First-principles data

According to rev-vdW-DF2//r2SCAN+rVV10, the reaction [C2H5S]* + HfCp(NMe2)3 → NMe2* + [C2H5S]Hf(C5H5)(NMe2)2 (HfCp(NMe2)3 = (cyclopentadienyl)tris(dimethylamido)hafnium) at a full inhibitor layer of ethanethiol (bound by EtSH + OH* → C2H5S* + H2O; 3.3 per nm²) on a-HfO2 (6.7 OH/nm²) (simulation cell cross-section 1.19 nm²) (remark: not checked against measurements; one patch of a glass that a learned potential made; the separated products may be too high) has a reaction energy (from the separated reactants to the separated products) of -0.02 eV.
At the HSE06 on r2SCAN geometries level, a Ga atom (neighbours O at 1.88, 1.89, 1.92, 2.02 and 2.30 Å; H at 1.90 Å; nearest metal Zn at 2.84 Å; 1.9 Å from the defect) at an O vacancy holding one H (charge 0; as H on metal; the missing O was bonded to 3 Ga; nearest metals Ga at 1.8 Å, Ga at 2.0 Å, Ga at 2.1 Å, Ga at 3.2 Å and Ga at 3.4 Å) in amorphous Ga-Zn oxide (Ga:Zn = 5:1) (remark: a learned potential made the glass; it may ionize in a larger cell; this form is never the stable one in HSE06) shows a net s spin on the atom (in its PAW sphere) of 0.006 electrons, a net p spin on the atom (in its PAW sphere) of 0.007 electrons and a net d spin on the atom (in its PAW sphere) of 0.002 electrons.
According to r2SCAN, an O atom (bonded to 2 In and 1 Ga; to 1 In and 2 Ga without the defect; 1.96 Å from the defect) at an O vacancy (charge +2; the missing O was bonded to 2 In, 1 Ga and 1 Zn; nearest metals Zn at 1.9 Å, Ga at 2.0 Å, In at 2.3 Å, In at 3.1 Å and In at 3.6 Å) in amorphous InGaZnO4 of low density (5.24 g/cm³) (remark: such values missed their lab check; a learned potential made the glass; includes a lasting rearrangement of the glass) has a quadrupole coupling C_Q of ¹⁷O of 4.41 MHz and a field-gradient asymmetry η of 0.82.
At the PBEsol level, a missing-atom defect in the (321) surface of a bcc Mo crystal (larger simulation cell, 144 sites, ideal bulk termination) (remark: not checked against measurements) shows a formation energy (against the bulk) of 0.48 eV.
At the harmonic transition-state theory on r2SCAN+rVV10//rev-vdW-DF2 level, the reaction Co(iPr-dad)2* → Co(CH3CH(CH3)NCHCNCH(CH3)CH3)(iPr-dad)* + H* on Co/Si-terminated CoSi(100) (iPr-dad: 1,4-diisopropyl-1,4-diazabutadiene) (remark: the same calculation in rev-vdW-DF2 missed its lab check on barriers; the energy of spin polarization is rev-vdW-DF2's; the slab's lower magnetic state isn't used) shows a log10 of the backward rate constant in s⁻¹ (300 °C, per site at unit coverages) of -12.2 and a log10 of the reaction probability per collision from the gas (300 °C) of 0.0.
According to transition-state theory on r2SCAN+rVV10, the reaction Ru(tmm)(CO)3 → C7H5O3Ru* + H* (by C-H scission; Ru(tmm)(CO)3 = tricarbonyl(trimethylenemethane)ruthenium) at a full inhibitor layer of pivalic acid (bound by tBuCOOH → C5H9O2* + ½ H2; 3.8 per nm²), less one molecule per cell, on bare Ru(0001) (1.57 nm² cell, gas at 10 Pa) (remark: not checked against measurements; from a constrained structure, not a true saddle; the inhibitors move aside, over an unknown barrier; the top may be a constrained point on the way into the layer; with estimated vibrations) has a Arrhenius activation energy of the reaction from the adsorbed state (250 °C) of 0.46 eV, a log10 of the prefactor of the reaction from the adsorbed state in s⁻¹ (250 °C) of 12.1, a log10 of the rate constant of the reaction from the adsorbed state in s⁻¹ (250 °C) of 7.6, a log10 of the reverse rate constant in s⁻¹ (250 °C) of 2.0 and a log10 of the reaction probability per collision (250 °C) of -5.6.
According to r2SCAN, an O atom (bonded to 4 In; 2.76 Å from the defect) at interstitial H (charge -1; as a hydroxyl; nearest metals In at 2.5 Å, In at 2.6 Å, In at 2.7 Å, Zn at 2.8 Å and In at 2.8 Å) in amorphous In-Ga-Zn oxide (In:Ga:Zn = 3:1:1) (remark: such values missed their lab check; a learned potential made the glass; metals trap two of the electrons, and in HSE06 such forms are almost never as stable as charge +1; includes a lasting rearrangement of the glass) has a quadrupole coupling C_Q of ¹⁷O of 2.01 MHz and a field-gradient asymmetry η of 0.23.
At the optB88-vdW//rev-vdW-DF2 level, the bond-breaking step CCO* → C2* + O* on oxygen-precovered rhodium (111), 7.9 O nm⁻² (cell cross-section 1.01 nm^2) (remark: the same calculation in rev-vdW-DF2 missed its lab check on clean surfaces' barriers; the layer rearranges into a higher form than its reference, and a lower one may exist; the search may have missed a lower arrangement of the layer) shows an activation barrier from the adsorbed reactant of 3.66 eV, a reverse activation barrier from the separately adsorbed products of 0.78 eV and an energy of the transition state less that on the clean surface, both relative to the gas of 2.00 eV.
According to ωB97M-V//ωB97X-D3(BJ), the gas-phase ion-pair formation e⁻ + EtOH → OEt⁺ (rearranged) + H⁻ + e⁻ (parent molecule: ethanol) (remark: not checked against measurements) has a thermochemical threshold energy at 0 K of 9.83 eV.
According to r2SCAN, K2Mg5Sn3 intermetallic (space group #139) (crystal structure from r2SCAN) has a ballistic conductance per area (across the (001) plane) of 0.0283 ×10¹⁵ S/m², a ballistic conductance per area (across the (100) plane) of 0.133 ×10¹⁵ S/m², a ballistic conductance per area (across the (110) plane) of 0.137 ×10¹⁵ S/m², a ballistic conductance per area (across the (101) plane) of 0.130 ×10¹⁵ S/m² and a ballistic conductance per area (across the (111) plane) of 0.135 ×10¹⁵ S/m².
At the r2SCAN+rVV10//rev-vdW-DF2 level, an adlayer of atomic P on Si-terminated MnP-type RhSi(011) (axes b < a < c) (1.58 nm² cell) (remark: not checked against measurements; at best metastable in rev-vdW-DF2; lies above a mixture of thinner and denser layers in rev-vdW-DF2) shows a mean formation energy per adsorbate (15.8 per nm², against PH3(g) and H2(g)) of -0.39 eV.
According to HSE06 ΔSCF on r2SCAN+rVV10 geometries, an F atom (bonded to Si of the surface) of reacted WF6 (split into F5W (on O) and F (on Si)) on a-SiO2 (4.1 OH/nm²) (coverage 0.69 × 10¹⁴ cm⁻²) (remark: not checked against measurements; one small patch, and a learned potential made the glass; the surface is metastable, as it has a lower form; other products may be lower) has a core-level F 1s binding-energy shift (relative to F bonded to W in gaseous WF6) of -0.98 eV.
According to ωB97M-V//r2SCAN+rVV10, the reaction SiH4(g) + Cl* → SiH3* + HCl(g) (exchange with a surface group; the two bonds swap partners) at a surface Si atom on Si(001)-(2×1):Cl (periodic surface cell, 2.36 nm²) (remark: not checked against measurements; includes a rearrangement after desorption; other bonds change too) has an overall barrier (largest rise from any state to a later one, desorption included) of 2.02 eV.
At the PBEsol ΔSCF on r2SCAN+rVV10 geometries level, a Cl atom (bonded to Al) of intact adsorbed AlCl on clean Cu(111) surface (coverage 1.14 × 10¹⁴ cm⁻²) (remark: its lab check passed, but had no case like this) shows a core-level Cl 2p3/2 binding energy (from the Fermi level, calibrated to one measured line) of 199.05 eV.
According to scalar-relativistic PBE0, a two-atom system of uncharged Tc and W in free space (lowest state found, E(AB) − E(A) − E(B)) (remark: not checked against measurements) has an interaction energy (0.8 Å apart) of 625.4 eV, an interaction energy (0.9 Å apart) of 365.9 eV and an interaction energy (1 Å apart) of 215.5 eV.
According to CCSD(T)//ωB97X-D3(BJ), the gas-phase dissociative ionization e⁻ + InMe2(CF3) → InMe2⁺ + CF3 + 2 e⁻ (remark: not checked against measurements) has a thermochemical threshold energy at 0 K of 8.70 eV.
According to r2SCAN+rVV10, MoO2Cl2 adsorbed on a full inhibitor layer of trimethoxy(propyl)silane (bound by Si(nPr)(OMe)3 + H* → SiC5H13O2* + CH4O; 2.3 per nm²), less one molecule per cell, on monoclinic ZrO2(-111), hydroxylated (4.5 bridging OH per nm²) (simulation cell cross-section 1.33 nm²) has a shortest distance from the molecule's Cl to the surface's Zr of 2.71 Å, a shortest distance from the molecule's O to the surface's Zr of 2.24 Å, a shortest distance from the molecule's Mo to the surface's O of 2.04 Å, a height of the precursor's Mo above the undisturbed layer's top heavy atom of -3.4 Å and a net Bader charge of the adsorbed molecule of -0.26 e.
According to RPBE on r2SCAN geometries, Ir_W substitutional defect in amorphous W39Si23N38 (site average) (remark: not checked against measurements; a learned potential made the glass; sites were chosen for an easy hop of the host's atom) has a binding energy to a neighbouring W vacancy (positive if they attract) of -0.10 eV, a barrier to hop into a neighbouring W vacancy of 1.26 eV and an activation energy of the vacancy hop relative to W's own (barrier difference less binding) of -0.05 eV.
At the scalar-relativistic r2SCAN level, a two-atom system of uncharged Cr and Br in free space (lowest electronic state found, unrestricted calculation) shows a net number of unpaired spins (2 Å apart) of 5.
At the ωB97M-V//ωB97X-D3(BJ) level, the ionizing collision of an electron with a free S3 molecule producing S2 + S⁺ + 2e (parent molecule: trisulfur) (remark: not checked against measurements) shows a thermochemical threshold energy at 0 K of 12.90 eV.
According to PBE0-D3(BJ)/SMD//B3LYP-D4, the cleavage of the Ga–As bond by H3PO4 in water for the Ga(OH)2(H2O)-AsH2 cluster model of GaAs (1 further explicit water, etchant at 1 mol/L, a path on which the metal first binds the new group) (remark: this method missed its lab check; the metal has fewer neighbors than in many solids, so may react far more easily than its film; the metal may hold too few waters; ωB97M-V's barriers on metals are below measured ones) has a Gibbs energy barrier at 25 °C (largest rise from the reactants or any minimum reached first) of 56.4 kJ/mol and a log10 of the Eyring rate per bond in s⁻¹ (25 °C, 1 mol/L of etchant) of 2.9.
According to PBEsol, randomly placed Al atoms on Ru sites in RuAl intermetallic (space group #221) (c = 11.8/100 per lattice site, or 24% relative to Ru sites only) has a root-mean-square displacement of the atoms from their lattice sites of 0.16 Å and a largest principal strain against the perfect crystal at equal volume (in any cell, uncertain by up to 2 points) of 0.7 %.
At the ωB97M-V//PBE0-D3(BJ) level, the gas-phase reaction MoCl4(thf)2 → MoCl3(thf)2 + Cl (thf: tetrahydrofuran) shows a bond dissociation enthalpy at 298 K of 276.7 kJ/mol, a Gibbs energy of reaction at 298 K and 1 bar of 230 kJ/mol, a Gibbs energy of reaction at 500 K and 1 bar of 199 kJ/mol and a Gibbs energy of reaction at 700 K and 1 bar of 169 kJ/mol.
According to r2SCAN with semicore states, a Zn atom (bonded to 4 O at 1.93 to 2.00 Å) in amorphous multicomponent oxide with In, Ga and Zn cations in a mole ratio of 1:1:4 (defect-free, melt-quenched sample 3) (remark: such values missed their lab check; a learned potential made the glass) has a quadrupole coupling C_Q of ⁶⁷Zn of 9.6 MHz.